{"formula": "hexagonal Ba1 H1 Mg1 N1", "sg": "P6_3mc", "xc": "DFT (LDA)", "remark": "doubtful: it includes the strain energy of another functional's geometry", "formation enthalpy [eV/atom]": -0.82}
{"formula": "orthorhombic CH3BrClF", "sg": "Pnma", "xc": "HSE06+D3(BJ)", "formation enthalpy [eV/atom]": -0.44}
{"formula": "trigonal Mo1 S4 Se2 W2", "sg": "P-3m1", "xc": "rMS-RPBEl", "remark": "doubtful: it includes the strain energy of another functional's geometry", "formation enthalpy [eV/atom]": -0.32}
{"formula": "cubic Co1 H6 Na1 Pb1", "sg": "F-43m", "xc": "DFT-HSE06", "remark": "doubtful: it includes the strain energy of another functional's geometry", "formation enthalpy [eV/atom]": -0.04}
{"formula": "trigonal Al1 Ga1 O6 W1", "sg": "P-31c", "xc": "DFT-PBEsol", "formation enthalpy [eV/atom]": -2.27}
{"formula": "orthorhombic C1 Mo3 N3 Nb1", "sg": "Amm2", "xc": "WC", "remark": "doubtful: it includes the strain energy of another functional's geometry", "formation enthalpy [eV/atom]": -0.65}
{"formula": "triclinic S1 Se1 Sn2 Te2", "sg": "P1", "xc": "DFT-r2SCAN", "remark": "doubtful: it includes the strain energy of another functional's geometry", "formation enthalpy [eV/atom]": -0.22}
{"formula": "hexagonal Rb1 S2 Sc1", "sg": "P6_3/mmc", "xc": "r²SCAN+D3(BJ)+SOC", "formation enthalpy [eV/atom]": -2.11}
{"formula": "orthorhombic Cu2 O3 Pb1", "sg": "Pmmn", "xc": "DFT-HSE06", "remark": "doubtful: it includes the strain energy of another functional's geometry", "formation enthalpy [eV/atom]": -0.57}
{"formula": "ScPd5Al4", "sg": "P4/mmm", "xc": "rev-vdW-DF2", "remark": "doubtful: it includes the strain energy of another functional's geometry", "formation enthalpy [eV/atom]": -0.88}
{"formula": "MgMnCoPt", "sg": "P-42m", "xc": "MACE-MPA-0 (machine-learned potential)", "formation enthalpy [eV/atom]": -0.26}
{"formula": "tetragonal C1 Ge1 Sn2", "sg": "I-42d", "xc": "DFT-PBEsol", "formation enthalpy [eV/atom]": 0.51}
{"formula": "C8Br8O2Te2", "sg": "P-1", "xc": "rVV10", "formation enthalpy [eV/atom]": 0.01}
{"formula": "monoclinic Au2 Cu3 O6 Y1", "sg": "C2/m", "xc": "r²SCAN-L", "remark": "doubtful: it includes the strain energy of another functional's geometry", "formation enthalpy [eV/atom]": -1.00}
{"formula": "rhombohedral Al2 C1 S1", "sg": "R-3m", "xc": "RPA@r²SCAN", "formation enthalpy [eV/atom]": -0.65}
{"formula": "C10H6I6N2O2", "sg": "P-1", "xc": "HSE06+D3(BJ)", "remark": "doubtful: it includes the strain energy of another functional's geometry", "formation enthalpy [eV/atom]": -0.09}